{"compound": "bare Cu(110)", "system": "reaction NH3 → NH2* + H* (dissociative adsorption), 1.08 nm² cell", "method": "rev-vdW-DF2//r2SCAN+rVV10", "remark": "r2SCAN+rVV10 missed its lab check on barriers", "Ea from the adsorbed state [eV]": 1.43, "energy of the transition state above the separated reactants [eV]": 0.57, "reverse reaction barrier [eV]": 1.02}
{"compound": "(2×2) reconstruction of clean InAs(111)B", "system": "neutral Sb atom on As's site, 1.92 nm² slab cell", "method": "rev-vdW-DF2//r2SCAN+rVV10", "remark": "r2SCAN+rVV10 missed its lab check", "energy change on moving the substituent from the fifth atomic layer to an adatom's place (negative if favourable) [eV]": -0.40, "segregation energy from the fifth atomic plane to a site in the topmost plane that bears an adatom (negative means favourable) [eV]": -0.08, "ΔE(5 → 1, threefold site) for segregation between atomic layers (negative if favourable) [eV]": -0.22, "ΔE_seg from the 5th to the 3rd atomic layer (negative favours segregation) [eV]": -0.02}
{"compound": "reaction [Pb(C2H3N3)(H2O)5]²⁺ + C2H3N3 ⇌ [Pb(C2H3N3)2(H2O)3]²⁺ + 2 H2O in aqueous solution", "system": "ligand, in any protonation state: 1,2,4-triazole", "method": "ωB97M-V/SMD//B3LYP-D4 with no outer waters", "remark": "this method missed its lab check; the method's mean absolute error on like measurements is 9.3 log units", "log10 of the stability constant at 25 °C": -0.8, "standard Gibbs free energy of reaction at 25 °C [kJ/mol]": 4.4}
{"compound": "non-crystalline In-Ga oxide of metal composition In:Ga = 1:2", "system": "O atom (bonded to 1 In and 2 Ga; 3.11 Å from the defect) at an O vacancy holding one H (charge +1; as H on metal; the missing O was bonded to 3 Ga; nearest metals Ga at 1.6 Å, Ga at 2.8 Å, Ga at 2.9 Å, In at 3.1 Å and Ga at 3.5 Å)", "method": "DFT (r2SCAN)", "remark": "such values missed their lab check; a learned potential made the glass", "¹⁷O quadrupole coupling C_Q (eQV_zz/h) [MHz]": 6.26, "EFG tensor asymmetry": 0.20}